We ran r²SCAN on a vacancy on the C site near the SiO₂-on-4H-SiC(112̄0) interface (6.9 Å into the 4H-SiC from interface 1, at a site bonded to 4 Si) (remark: one site in one model; shallow levels aren't counted) and found that its favoured charge state with the Fermi energy at the 4H-SiC VBM is 2 e and its stable charge state for EF at the 4H-SiC conduction band minimum is -2 e.